{"formula": "MgCd2Te3", "sg": "Cc", "case": "-0.5% uniaxial strain along [010]", "xc": "hybrid DFT (HSE06)", "calculated min. direct gap [eV]": 2.079, "hole effective mass (harmonic mean over directions) [mₑ]": 0.299, "strain energy [meV atom⁻¹]": 0.137, "σ (uniaxial, tension positive) [GPa]": -0.200}
{"formula": "monoclinic SrSbO3", "sg": "No. 12", "xc": "WC", "calculated min. direct gap [eV]": 1.671}
{"formula": "triclinic C9H5N", "sg": "No. 2", "case": "(001)-plane biaxial strain: +1.5%, cell clamped out of plane", "xc": "AK13", "remark": "doubtful: a control may not isolate what it is meant to, or may not be quite as described", "calculated min. direct gap [eV]": 3.215}
{"formula": "TiBr2I2", "sg": "Cmmm", "case": "+5.4% shear strain between [001] and [100]", "xc": "SCAN", "calculated min. direct gap [eV]": 0.549}
{"formula": "monoclinic Sr2Bi2O2Se3", "sg": "No. 12", "case": "at p = 2 GPa", "xc": "hybrid DFT (HSE06)", "calculated min. direct gap [eV]": 1.758}
{"formula": "tetragonal copper nitride (CuN3)", "sg": "No. 141", "xc": "DSH", "calculated min. direct gap [eV]": 2.618, "experiment": "CuN3 (I41/a): band gap 4.17 eV"}
{"formula": "triclinic C5H4P2O3Se2", "sg": "No. 2", "xc": "DD-r2SCANH", "calculated min. direct gap [eV]": 3.810}
{"formula": "monoclinic GeS2", "sg": "No. 14", "xc": "GW (G0W0 from r2SCAN)", "calculated min. direct gap [eV]": 3.999}